{"formula": "rhombohedral Y8GeP3Te3", "sg": "R-3m", "xc": "r2SCAN+rVV10", "lightness (L*)": 60, "CIELAB a* (+ red, − green)": 3, "CIELAB yellow-blue coordinate b*": -3, "CIE 1976 a,b chroma": 5}
{"formula": "monoclinic Na2YIrO6 (sodium yttrium iridium oxide)", "sg": "P2_1/c", "xc": "r2SCAN", "average net Bader charge per Na atom [e]": 0.89, "average net Bader charge per Y atom [e]": 2.24, "average net Bader charge per Ir atom [e]": 2.50, "average net Bader charge per O atom [e]": -1.08}
{"formula": "triclinic NiBiLaBaO6", "sg": "P1", "xc": "r2SCAN+U shifted to the HSE06 gap", "RI (long-wavelength limit)": 2.27, "optical dielectric constant": 5.15, "RI at 589 nm": 2.43, "double refraction at long wavelengths": 0.054, "birefringence Δn at 589 nm": 0.066, "direct absorption onset at α = 1 μm⁻¹ [eV]": 2.61}
{"formula": "rhombohedral Cs2Rb2HgSb2 (cesium rubidium mercury antimonide)", "sg": "R-3m", "xc": "r2SCAN+rVV10", "hole effective mass in the ab plane [m_e]": 1.7, "m*h,∥c [m_e]": 1.2}
{"formula": "SrLaCuSi3", "sg": "Fmmm", "xc": "r2SCAN", "elastic stiffness constant C11 [GPa]": 183, "elastic stiffness constant C12 [GPa]": 40.1, "elastic stiffness constant C13 [GPa]": 42.0, "elastic stiffness constant C22 [GPa]": 127, "elastic stiffness constant C23 [GPa]": 35.5, "elastic stiffness constant C33 [GPa]": 179}
{"formula": "SrSb2", "sg": "Cmm2", "xc": "r2SCAN+rVV10", "R at λ = 450 nm [%]": 46, "R at λ = 550 nm [%]": 49, "R at λ = 633 nm [%]": 48, "R at λ = 650 nm [%]": 48}
{"formula": "tetragonal CuSb2Xe4F20", "sg": "I-4", "xc": "r2SCAN+U+rVV10", "m(Cu) [μ_B]": 0.80}
{"formula": "monoclinic Rb3MoBr6 (rubidium molybdenum bromide)", "sg": "P2_1/c", "xc": "r2SCAN+U+rVV10", "enthalpy of formation [eV/atom]": -1.56}
{"formula": "monoclinic TlCeO5P", "sg": "C2/c", "xc": "r2SCAN", "minimum phosphorus–oxygen bond distance d_min [Å]": 1.54, "minimum cerium–oxygen bond distance d_min [Å]": 2.10, "minimum thallium–oxygen bond distance d_min [Å]": 2.61}
{"formula": "Zr2Ru5GeB2", "sg": "P4/mbm", "xc": "r2SCAN", "magnitude of the Ge quadrupole coupling constant [MHz]": 33.8, "highest ν_NQR(Ge) [MHz]": 5.64, "electric field gradient Vzz at B [×10²¹ V/m²]": 0.09, "(Vxx − Vyy)/Vzz at the B site": 0.05, "magnitude of the B quadrupole coupling constant [MHz]": 0.088, "highest ν_NQR(B) [MHz]": 0.044}
{"formula": "KNa2PuBr6", "sg": "R3", "xc": "r2SCAN+U", "average net Bader charge per K atom [e]": 0.86, "average net Bader charge per Na atom [e]": 0.88, "average net Bader charge per Pu atom [e]": 1.97, "average net Bader charge per Br atom [e]": -0.76}
{"formula": "cubic intermetallic Lu4PdGa12", "sg": "Im-3m", "xc": "r2SCAN", "remark": "metallic, and in good metals electrons carry most of the heat", "electron thermal conductivity ke at 300 K (WF law) [W/m-K]": 29, "B/G": 1.57, "longitudinal sound velocity vL [km s⁻¹]": 4.31, "transverse sound velocity [km s⁻¹]": 2.53, "Debye velocity [km s⁻¹]": 2.80, "θD [K]": 320, "minimum lattice contribution to the thermal conductivity [W/m-K]": 0.77}
{"formula": "Sc8CN3S4", "sg": "R-3m", "xc": "r2SCAN", "G-modulus [GPa]": 104, "Young modulus [GPa]": 251, "Poisson's ratio σ": 0.21, "ρ [g cm⁻³]": 3.87, "bulk modulus −V(∂P/∂V) [GPa]": 143, "universal elastic anisotropy (AU)": 0.06}
{"formula": "orthorhombic intermetallic MoCrNiRu", "sg": "Pmmm", "case": "Ru-99 Moessbauer spectrometry", "xc": "r2SCAN", "isomer shift at Ru nuclei with respect to a metallic Ru absorber [mm/s]": 0.13, "ruthenium nuclear quadrupole coupling e²Qq [mm/s]": -0.20, "electric field gradient Vzz at Ru [×10²¹ V/m²]": -2.57, "(Vxx − Vyy)/Vzz at the Ru site": 0.16}
{"formula": "Sc2CuSi", "sg": "P21/m", "xc": "r2SCAN", "minimum copper–silicon bond distance d_min [Å]": 2.45, "minimum scandium–copper bond distance d_min [Å]": 2.74}
{"formula": "monoclinic intermetallic CrMnZn2", "sg": "Pm", "xc": "r2SCAN", "shortest Zn–Zn distance [Å]": 2.53, "minimum chromium–manganese bond distance d_min [Å]": 2.59}